r2SCAN on HSE06 geometries predicts that an oxygen monovacancy (V_O) in alpha-quartz silica (space group P3₂21, #154) (charge +1, spin 1/2, about C1 symmetry, nucleus: O with 2 Si at 1.61 to 1.62 Å, 1.62 Å from the atom with the most spin, the highest in isotropic coupling's size of 3 such) (remark: this charge is never the stable one) has a ¹⁷O quadrupolar coupling constant CQ of -5.16 MHz and a net spin within the atom's Voronoi cell of 0.060 electrons.
LAK on r2SCAN geometries gives an O atom (bonded to 1 Ga and 2 Zn; 3.10 Å from the defect) at an O vacancy holding one H (charge +1; as H on metal; the missing O was bonded to 2 In and 2 Zn; nearest metals Zn at 2.0 Å, Zn at 2.0 Å, In at 2.1 Å, Zn at 3.2 Å and Ga at 3.3 Å) in a-InGaZnO₄ obtained at a quenching rate of 270 K ps⁻¹ (remark: such values missed their lab check; a learned potential made the glass; includes a lasting rearrangement of the glass) a C_Q(¹⁷O) of 5.24 MHz.
transition-state theory on ωB97M-V//r2SCAN+rVV10 predicts that the reaction Hf(MeCp)2Me(OMe) → Hf(MeCp)2(OMe)* + Me* (opening one of the surface's Si-Si bonds; Hf(MeCp)2Me(OMe) = methoxo(methyl)bis(methylcyclopentadienyl)hafnium) on Si(100)-(2×1), with one H on each dimer atom (1.18 nm² cell, gas at 10 Pa) (remark: r2SCAN+rVV10 missed its lab check on sticking probabilities; from a constrained structure, not a true saddle; the product can fall back, so it assumes a further step that takes 1 s; with estimated vibrations) has a lg(r_net / s⁻¹) per site, competing pathways excluded, T = 150 °C of -10.8, a lg(r_net / s⁻¹) per site, competing pathways excluded, T = 250 °C of -9.1, a lg(r_net / s⁻¹) per site, competing pathways excluded, T = 350 °C of -8.3 and a lg(r_net / s⁻¹) per site, competing pathways excluded, T = 450 °C of -9.0.
HSE06 predicts that nitrogen at the oxygen position (N_O) in zircon-type hafnium silicate (charge +3, spin 1, about C1 symmetry) (remark: this charge is never the stable one; a lower, rearranged state exists) has a total spin population on the Hf atoms of 0.02 electrons, a total spin population on the N atoms of 1.50 electrons, a total spin population on the O atoms of 0.46 electrons and a total spin population on the Si atoms of 0.02 electrons.
r2SCAN+rVV10//rev-vdW-DF2 gives the reaction SiF3N(CH3)2* → N(CH3)2* + SiF3* on Si-terminated tetragonal WSi2(112) (remark: not checked against measurements) an energy change of the surface reaction, each species adsorbed on its own of -0.61 eV.
r2SCAN+rVV10 on rescaled PBEsol geometries predicts that the cadmium impurity atom on the (111) facet of cubic Ni (nickel) (space group Fm3̄m, #225) (unreconstructed, with the A step (close-packed, with a square microfacet), on the vicinal (557) surface with terraces 12.0 Å wide, one Cd per 7.3 Å of step, relative to Cd in place of a top-layer Ni atom in the terrace's middle) (remark: not checked against measurements) has a substitutional site energy at a step-edge Ni position of -0.39 eV, a site energy for substitution of a top-layer Ni atom at the foot of the step of 0.31 eV, a site energy as a step-attached adatom (extra Ni atom referenced to the bulk) of -0.44 eV and a terrace adatom site energy E_site (bulk reference for the extra host Ni atom) of 0.17 eV.
r2SCAN predicts that interstitial H in amorphous In-Ga-Zn oxide (In:Ga:Zn = 1:3:2) (charge -1, as a hydroxyl whose O is bonded to Zn at 2.04 Å, In at 2.16 Å, In at 2.29 Å, with the next O 1.43 Å from H) (remark: a learned potential made the glass; this method's wavenumbers just missed their lab check) has a harmonic O-H stretching frequency of 2215 cm-1, an O–H bond length of 1.045 Å and a Bader atomic charge of H of 0.64 e.
transition-state theory on r2SCAN+rVV10 predicts that the reaction MoO2Cl2 → MoO2Cl* + Cl* at a full inhibitor layer of butylamine (bound by BuNH2 → C4H10N* + ½ H2; 5.6 per nm²) on clean TiN (100) facet (1.78 nm² cell, gas at 10 Pa) (remark: not checked against measurements; from a constrained structure, not a true saddle; the inhibitors move aside, over an unknown barrier; the rate leaves out the wait in a deeper state, so may be far too fast; the top may be a constrained point on the way into the layer; with estimated vibrations) has a log10(A / s⁻¹) for the reaction from the adsorbed state at 400 °C of 12.2 and a common logarithm of the forward reaction rate coefficient (per second, from the adsorbed state) at 400 °C of 10.2.